First-principles data

Crystal	Symmetry	Case	Method	Remark	Result
the reaction Ru(tmm)(CO)3* → Ru(CH2C(CH)CH2)(CO)3* + H* on Ru(10-11)	-	tmm: trimethylenemethane	RPBE//rev-vdW-DF2	-	activation barrier from the adsorbed reactant 0.63 eV; energy of the transition state relative to the gas-phase reactant -1.07 eV
initially bare Si(100), with buckled dimers (p(2×2)), after adsorbing 5.1 Cl per nm²	-	removal of one surface atom as SiCl2(g), 1.18 nm² cell	HSE06//r²SCAN+rVV10	not checked against measurements; an upper bound	removal energy (at the easiest site found, with any ligands taken from the surface) 5.10 eV
gas-phase unimolecular decomposition of the Ta(OH)3 cation to the Ta(OH)2 cation and neutral OH	-	-	ωB97M-V//ωB97X-D3(BJ)	not checked against measurements; a ground state's spin is unsure	dissociation energy at 0 K 5.97 eV
reaction NiCp2(g) + SiH3N(CH3)2(g) → NiSi(s) + 2 CpH(g) + CH3NCH2(g) + H2(g)	-	-	ωB97M-V with measured sublimation enthalpies and rev-vdW-DF2's formation energy of the solid	this method missed its lab check	reaction enthalpy at 298 K -0.52 eV
gas-phase dissociation ZrCpMe2⁺ → ZrCpMe⁺ + CH3	-	-	ωB97M-V//ωB97X-D3(BJ)	not checked against measurements	dissociation energy at 0 K 2.84 eV
a (001) superlattice of rutile TiO2 and ZrO2	-	3 and 3 cation planes in turn, stress-free, space group Amm2, the ideal rutile cell's axes a ≤ b	PBEsol	the same calculation in r2SCAN+rVV10 missed its lab check; the cell is polar, so this may be a frozen ferroelectric's response; undoped rutile TiO2 comes out much too soft	soft-mode frequency along a 31 cm-1; soft-mode frequency along b 31 cm-1; soft-mode frequency along c 104 cm-1; soft-mode share of the ionic permittivity along a 0.90; soft-mode share of the ionic permittivity along b 0.90; soft-mode share of the ionic permittivity along c 0.27
Cu2O	Pn-3m	vacancy of Cu, charge -1	r2SCAN	such values missed their lab check, which had only other elements	initial-state Cu 2p binding-energy shift from the perfect crystal (mean over 6 atoms 2.9 Å from the defect's centre) -0.56 eV; initial-state Cu 2p binding-energy shift from the perfect crystal (mean over 6 atoms 3.0 Å from the defect's centre) -0.61 eV
gaseous ethylbenzene (PhEt)	-	C atom (bonded to H and 2 C; the highest in binding energy of 3 such; one of 2 alike), gas phase, single molecule	HSE06 ΔSCF on r²SCAN+rVV10 geometries	-	core-level C 1s binding energy (from the vacuum level, calibrated to one measured line) 290.16 eV; core-level C 1s binding-energy shift (relative to C bonded to 4 H in gaseous CH4) -0.68 eV
the reaction cyclo[C(CC)CCH(O)CHCHCH]* + O* → cyclo[C(CC)CCH(O)CCHCH]* + OH* on Mo(111)	-	-	RPBE//rev-vdW-DF2	not checked against measurements	reaction energy (each species adsorbed separately) 0.98 eV
gaseous SeOCl2	-	name: dichlorooxoselenium	ωB97X-D3(BJ)	-	harmonic wavenumber (mode 1 of 6 in ascending order) 161 cm-1; harmonic wavenumber (mode 2 of 6 in ascending order) 248 cm-1; harmonic wavenumber (mode 3 of 6 in ascending order) 285 cm-1; harmonic wavenumber (mode 4 of 6 in ascending order) 387 cm-1; harmonic wavenumber (mode 5 of 6 in ascending order) 416 cm-1; harmonic wavenumber (mode 6 of 6 in ascending order) 1058 cm-1
bare Mo(110) versus amorphous SiO2 with 4.1 F per nm²	-	initial uptake of MoCl5 after the inhibitor (dimethylamino)trimethylsilane (100 Pa; a full layer wherever it stays), precursor at 10 Pa	transition-state theory on rev-vdW-DF2//r²SCAN+rVV10 (no better than guessing on published processes)	this method missed its lab check on sticking probabilities; first steps on ideal surfaces, not a film's selectivity; one patch of a glass that a learned potential made; the limits are for a further step that takes 1 s or no time; the slab has a lower form; this approach missed its lab check on selectivity; uptake on Mo(110) may be too high; uptake on fluorinated SiO2 is rough	lower limit of log10 of the uptake rate on Mo(110) over that on fluorinated SiO2 (250 °C) 11.5; lower limit of log10 of the uptake rate on Mo(110) over that on fluorinated SiO2 (400 °C) 10.1; lower limit of log10 of the uptake rate on Mo(110) over that on fluorinated SiO2 (550 °C) 9.1; upper limit of log10 of the uptake rate on Mo(110) over that on fluorinated SiO2 (250 °C) 15.2; upper limit of log10 of the uptake rate on Mo(110) over that on fluorinated SiO2 (400 °C) 15.8; upper limit of log10 of the uptake rate on Mo(110) over that on fluorinated SiO2 (550 °C) 16.2
Si0.5Ge0.5(100)-(2×1):H with one H per dimer atom	-	C atom (in C5H11O2; bonded to 3 H and C; one of 3 alike) of reacted tBuCOOH (turned into C5H11O2 (with H from the slab, on Si)), areal coverage of 0.82 per square nanometer	PBEsol ΔSCF on r²SCAN+rVV10 geometries	one random arrangement of the alloy; other products may be lower	core-level C 1s binding energy (from the vacuum level of the adsorbate-free surface, calibrated to one measured line) 289.70 eV
WOF4 on W(110)	-	-	r²SCAN+rVV10//rev-vdW-DF2	the same calculation in rev-vdW-DF2 missed its lab check on binding energies	harmonic free energy of adsorption at 10 Pa (200 °C) -2.05 eV; harmonic free energy of adsorption at 10 Pa (300 °C) -1.77 eV; harmonic free energy of adsorption at 10 Pa (400 °C) -1.50 eV
V_N defect in the interface region of Al2O3 on GaN(0001)	-	depth 4.1 Å in GaN, interface 1 = Ga-polar (0001) GaN meeting Al2O3, 4 Ga nearest neighbours	HSE06	one site in one model; this method missed its lab check	effective correlation energy U (charge +2) -0.08 eV; effective correlation energy U (charge +1) 2.51 eV; effective correlation energy U (charge 0) 0.07 eV
amorphous In-Ga-Zn oxide (In:Ga:Zn = 1:2:1)	-	O atom (bonded to 2 In and 1 Zn at 1.93 to 2.20 Å), defect-free, quenched sample 1	LAK on r²SCAN geometries	such values missed their lab check; a learned potential made the glass	quadrupole coupling C_Q of ¹⁷O 5.21 MHz
gas-phase dissociative electron attachment e⁻ + AlH(OEt) → AlH + OEt⁻	-	-	ωB97M-V//ωB97X-D3(BJ)	not checked against measurements	thermochemical threshold energy at 0 K 1.67 eV
Pbcn Hf0.5Zr0.5O2 (010) slab in vacuum (8 cation layers)	-	indexed with a = 4.9 Å, b = 5.7 Å, c = 5.2 Å, alternating Hf/Zr layers, no adsorbates	r²SCAN on r²SCAN+rVV10 geometries	not checked against measurements	surface energy (mean of both faces) 1.42 J/m2; energy relative to the bulk monoclinic (P21/c) phase 393.8 meV per cation; energy of the crystal that it was cut from relative to the bulk monoclinic (P21/c) phase 107.4 meV per cation; magnitude of the difference between its faces' vacuum levels 0.48 eV
gaseous Te(SiMe3)F	-	name: fluoro(trimethylsilyl)tellurium	binary-encounter-Bethe (BEB) theory on Hartree-Fock orbitals with an ωB97M-V threshold	not checked against measurements	electron-impact ionization rate coefficient (Maxwellian electrons, kT = 2 eV) 7.5e-16 m³/s; electron-impact ionization rate coefficient (Maxwellian electrons, kT = 3 eV) 4.8e-15 m³/s; electron-impact ionization rate coefficient (Maxwellian electrons, kT = 5 eV) 2.7e-14 m³/s; electron-impact ionization rate coefficient (Maxwellian electrons, kT = 10 eV) 1.3e-13 m³/s
electron-impact dissociative attachment of SiF(OH) gas forming Si(OH) and F⁻	-	-	ωB97M-V//ωB97X-D3(BJ)	not checked against measurements	thermochemical threshold energy at 0 K 3.26 eV
(Mg, Hf)-codoped w-GaN with Mg on 4.17% and Hf on 4.17% of cation sites	-	fully relaxed, single Ga44Mg2Hf2N48 SQS, single domain	r2SCAN	not checked against measurements	elastic constant C11 340 GPa; elastic constant C12 132 GPa; elastic constant C13 100 GPa; elastic constant C33 361 GPa; elastic constant C44 92 GPa
splitting of chemisorbed SiBr2N(CH3)2 into adsorbed SiBrN(CH3)2 and a bromine adatom on Si-terminated NbSi2(10-12)	-	-	optB88-vdW//rev-vdW-DF2	the same calculation in rev-vdW-DF2 missed its lab check	activation barrier from the adsorbed reactant 0.36 eV
MeOH adsorbed on hydroxylated monoclinic ZrO2(-111), with 4.5 bridging OH per nm²	-	associative (non-dissociative) adsorption at 0.75 nm⁻²	RPA+rSE@PBEsol//r²SCAN+rVV10	not checked against measurements; a bond of the surface opens	adsorption energy (negative if bound) -1.20 eV
bare Ta(110)	-	ordered monolayer of the phosphonic acid C10H6F17O3P (R-PO(OH)2 → RPO3H* + ½ H2, R = 1H,1H,2H,2H-perfluorodecyl)	rev-vdW-DF2	this kind of calculation missed its lab check	packing density with the lowest energy per molecule (out of 2.61, 3.26 and 3.72) 2.61 molecules/nm²
the reaction cyclo[CH(SiH2)CHCHCHCH]* → cyclo[CH(SiH)CHCHCHCH]* + H* on Co/Si-terminated CoSi2(110)	-	-	harmonic transition-state theory on r²SCAN+rVV10//rev-vdW-DF2	the same calculation in rev-vdW-DF2 missed its lab check on barriers; the saddle has no imaginary mode on a rigid slab	log10 of the forward rate constant in s⁻¹ (200 °C) 10.9; log10 of the forward rate constant in s⁻¹ (300 °C) 11.3; log10 of the forward rate constant in s⁻¹ (400 °C) 11.5; log10 of the backward rate constant in s⁻¹ (300 °C, per site at unit coverages) 10.6
methylated amorphous SiO2 (a model of SiOCH), with 2.8 Si-CH3 and 1.4 OH per nm²	-	reaction BuCHCH2 → C6H12(CH3)* (in which the surface's Si-C bond parts, with what it took from the surface in brackets; BuCHCH2 = 1-hexene), 1.45 nm² cell, gas at 10 Pa	transition-state theory on ωB97M-V//r²SCAN+rVV10	r2SCAN+rVV10 missed its lab check on sticking probabilities; one patch of a glass that a learned potential made; the slab may have a lower form; with estimated vibrations	log10 of the rate constant of the reaction from the adsorbed state in s⁻¹ (250 °C) -24.7
gas-phase reaction [AlH2Et]2 → 2 AlH2Et	-	-	CCSD(T)//PBE0-D3(BJ)	not checked against measurements	dissociation enthalpy at 298 K 147.3 kJ/mol
beta-Si3N4	-	Sb_N defect, N site type: 3 × Si at mean 1.74 Å, spin polarization 0 μB at q = 0 and 1 μB at q = -1	HISS	it has rearranged away from the named sites; one charge is never the lowest (negative U); this method missed its lab check	transition level above valence band (0/-1) 5.56 eV; transition level below conduction band (0/-1) 1.07 eV
cyclo[CH2CH2CH2CHCH]* on Al/Co-terminated CoAl(110)	-	-	detailed balance with unit sticking on rev-vdW-DF2	this method missed its lab check on binding energies	log10 of the desorption rate constant in s⁻¹ (200 °C) 3.4; log10 of the desorption rate constant in s⁻¹ (300 °C) 5.9; log10 of the desorption rate constant in s⁻¹ (400 °C) 7.6
amorphous In-Ga-Zn-O (In:Ga:Zn = 1:3:6)	-	Ga atom (bonded to 4 O; 3.97 Å from the defect) at an O vacancy holding one H (charge -1; as H on metal; the missing O was bonded to 1 Ga and 3 Zn; nearest metals Ga at 1.7 Å, Zn at 2.0 Å, Zn at 2.7 Å, Zn at 3.1 Å and Zn at 3.2 Å)	LAK on r²SCAN geometries	such values missed their lab check; a learned potential made the glass; it may ionize in a larger cell; metals trap two of the electrons, and in HSE06 such forms are almost never as stable as charge +1	quadrupole coupling C_Q of ⁷¹Ga 20.6 MHz
an isolated pair of neutral Sr and Mo atoms	-	lowest electronic state found, relative to the separate atoms	scalar-relativistic CCSD(T)	not checked against measurements	interaction energy (0.4 Å apart) 4664.9 eV; interaction energy (0.45 Å apart) 3341.8 eV; interaction energy (0.5 Å apart) 2383.4 eV; interaction energy (0.6 Å apart) 1311.9 eV; interaction energy (0.7 Å apart) 788.0 eV; interaction energy (0.8 Å apart) 494.3 eV
gas-phase dissociative electron attachment e⁻ + RuCpCl(CO)2 → RuCp(CO)2⁻ + Cl	-	-	PBE0-D3(BJ)//ωB97X-D3(BJ)	not checked against measurements	thermochemical threshold energy at 0 K 1.52 eV
gas-phase reaction Al(CH3CH(CH3)O)(CH3)2 + Si(OH)(CH3)(OSiH3)2 → Al(OSi(CH3)(OSiH3)2)(CH3)2 + CH3CH(CH3)OH	-	second reactant: a molecular model of a silanol beside a methyl; surface modeled: a low-k organosilicate	PBE0-D3(BJ)//ωB97X-D3(BJ)	not checked against measurements; the pair has a much lower bound form, so the molecule may stay on the site instead; the new group bends back onto the metal, which a surface may not allow	reaction enthalpy at 298 K -36.9 kJ/mol